## MgZr2C in P63/mmc
r²SCAN results
ρ: 4.75 g/cm³
atomization energy per atom: 5.71 eV/atom
D(E_F): 0.718 per eV per atom

## AgBi(IO₃)₄ in Cc
rev-vdW-DF2 results
ρ: 6.00 g/cm³

## Th2RuN2 in I4/mmm
GGA-PBEsol results
ρ: 12.18 g/cm³
D(E_F): 0.28 per eV per atom

## rubidium carbonate (Rb₂CO₃) in P6₃/mmc
r²SCAN results
ρ: 3.46 g/cm³
energy above the lowest-energy combination of other phases: 13 meV atom⁻¹
atomization energy per atom: 4.81 eV/atom
observed: Rb2CO3 (P21/c): density = 3.47 g/cm³

## LaPS₄ in I4₁/acd
r²SCAN+rVV10 results
ρ: 3.35 g/cm³
energy above the lowest-energy combination of other phases: -131 meV atom⁻¹
atomization energy per atom: 4.68 eV/atom

## Zr2AsTe2 in R-3m
vdW-DF-cx results
ρ: 6.78 g/cm³
energy above the lowest-energy combination of other phases: -26 meV atom⁻¹
D(E_F): 0.40 per eV per atom

## NbPdPt in Imm2
r²SCAN results
ρ: 13.91 g/cm³
energy above the lowest-energy combination of other phases: 23 meV atom⁻¹
atomization energy per atom: 6.01 eV/atom
D(E_F): 0.58 per eV per atom

## Ba₃Ge₂C₆H₃ in P-6m2
r²SCAN results
ρ: 4.60 g/cm³
energy above the lowest-energy combination of other phases: 9 meV atom⁻¹
atomization energy per atom: 5.12 eV/atom
D(E_F): 0.12 per eV per atom

## Ag₃F₂ in R32
r²SCAN results
ρ: 6.91 g/cm³
atomization energy per atom: 2.80 eV/atom
D(E_F): 0.193 per eV per atom

## HoAlGeO in P4/nmm
r²SCAN results
ρ: 6.68 g/cm³
energy above the lowest-energy combination of other phases: 65 meV atom⁻¹

## bismuth selenobromide (BiSeBr) in Pnma
r²SCAN+D4 results
ρ: 6.71 g/cm³
energy above the lowest-energy combination of other phases: -20 meV atom⁻¹
observed: density = 6.94 g/cm³ (298 K, X-ray)

## BaI2 in R3m
r²SCAN+rVV10 results
ρ: 4.35 g/cm³
energy above the lowest-energy combination of other phases: 190 meV atom⁻¹
atomization energy per atom: 3.62 eV/atom
observed: BaI2 (Pnma): density = 5.1 g/cm³ (298 K), cohesive energy = 237 kcal/mol

## MoBeGe in Cmcm
r²SCAN results
ρ: 7.84 g/cm³
atomization energy per atom: 4.62 eV/atom
D(E_F): 0.232 per eV per atom

## Ba₄BiNTe in I4mm
r²SCAN+rVV10 results
ρ: 5.77 g/cm³
energy above the lowest-energy combination of other phases: 49 meV atom⁻¹
atomization energy per atom: 4.01 eV/atom

## GeSiO₄ in Cmmm
r²SCAN results
ρ: 5.35 g/cm³
atomization energy per atom: 5.64 eV/atom

## LiPt₂Be in P-6m2
r²SCAN results
ρ: 12.94 g/cm³
atomization energy per atom: 4.77 eV/atom
D(E_F): 0.358 per eV per atom

## Rb₂AlBO₄ in F-43m
r²SCAN results
ρ: 4.35 g/cm³
energy above the lowest-energy combination of other phases: 95 meV atom⁻¹
atomization energy per atom: 5.35 eV/atom

## RbAu3S2 in P-3m1
r²SCAN+rVV10 results
ρ: 7.76 g/cm³
energy above the lowest-energy combination of other phases: -2 meV atom⁻¹
atomization energy per atom: 3.54 eV/atom

## WOSCl₆ in P1
rev-vdW-DF2 results
ρ: 3.35 g/cm³

## lakargiite (calcium zirconium oxide)
r²SCAN results
ρ: 4.62 g/cm³
energy above the lowest-energy combination of other phases: -20 meV atom⁻¹
atomization energy per atom: 6.85 eV/atom
observed: density = 4.621 g/cm³ (perovskite type, X-ray cell volume)

## CsOsO3N in C2/m
r²SCAN results
ρ: 5.13 g/cm³
energy above the lowest-energy combination of other phases: 107 meV atom⁻¹
atomization energy per atom: 4.76 eV/atom

## KPb₂Br₅ in I4/mcm
r²SCAN+rVV10 results
ρ: 5.75 g/cm³
energy above the lowest-energy combination of other phases: -10 meV atom⁻¹
atomization energy per atom: 3.12 eV/atom
observed: KPb2Br5 (monoclinic, P21/c): density = 5.619 g/cm³

## lutetium oxysulfide (Lu₂O₂S) in P-3m1
r²SCAN results
ρ: 8.87 g/cm³
energy above the lowest-energy combination of other phases: -96 meV atom⁻¹
observed: density = 8.9 g/cm³

## NaCuMnS₂ in P3m1
r²SCAN+rVV10 results
ρ: 3.82 g/cm³
energy above the lowest-energy combination of other phases: 10 meV atom⁻¹
atomization energy per atom: 3.93 eV/atom

## RbSbSe₂ in C2/c
r²SCAN+rVV10 results
ρ: 4.28 g/cm³
energy above the lowest-energy combination of other phases: 20 meV atom⁻¹
atomization energy per atom: 3.06 eV/atom

## Rb₂HgO₂ in I4/mmm
r²SCAN results
ρ: 5.44 g/cm³
energy above the lowest-energy combination of other phases: -237 meV atom⁻¹

## MgRhH in P4/mmm
r²SCAN results
ρ: 6.46 g/cm³
energy above the lowest-energy combination of other phases: -30 meV atom⁻¹
atomization energy per atom: 3.62 eV/atom
D(E_F): 0.24 per eV per atom

## ZnP₂S₃ in P-1
r²SCAN+rVV10 results
ρ: 3.03 g/cm³
energy above the lowest-energy combination of other phases: 29 meV atom⁻¹
atomization energy per atom: 3.42 eV/atom

## YNi₂ in I4/mmm
GGA-PBE results
ρ: 6.78 g/cm³
energy above the lowest-energy combination of other phases: 59 meV atom⁻¹
atomization energy per atom: 4.94 eV/atom
D(E_F): 0.49 per eV per atom

## LiMgIn in Pmma
GGA-PBEsol results
ρ: 3.95 g/cm³
D(E_F): 0.31 per eV per atom

## TaWO₅(OH) in P1
r²SCAN+rVV10 results
ρ: 7.39 g/cm³
energy above the lowest-energy combination of other phases: 21 meV atom⁻¹
atomization energy per atom: 6.43 eV/atom

## CdAlSbTe in Pmn2₁
r²SCAN results
ρ: 5.04 g/cm³
atomization energy per atom: 2.78 eV/atom